With PBEsol, we obtain for the band of the rock of CH3 bonded to Si (mixed with the antisymmetric Si-C stretch of CH3 bonded to Si; the 2nd highest in wavenumber of 3 such; 2 modes per cell) at the reacting site before the step O-SiMe3* + MgCp2 → O-Mg(C5H5)* + Si(C5H5)Me3 (earlier: SiMe3(NMe2) binds at O-H and loses NMe2 as HNMe2) on α-cristobalite SiO<sub>2</sub>(101) with a single-silanol density of 4.9 nm⁻² (cell covering 1.6 square nanometres) (remark: not checked against measurements; rough, from few k-points) an IR intensity per cell summed over both in-plane directions of 97 km/mol.